Simulation summary

When interstitial tungsten in gallium nitride (charge +1, spin 1/2, about Cs symmetry, nucleus: Ga with 4 N at 1.89 to 1.98 Å and 1 W at 2.57 Å, 2.57 Å from the atom with the most spin) is calculated with DD-PBE0 on HSE06 geometries, the quadrupole coupling eQVzz/h of ⁶⁹Ga is -27.4 MHz and the net spin on the atom (in its Voronoi cell) is 0.010 electrons.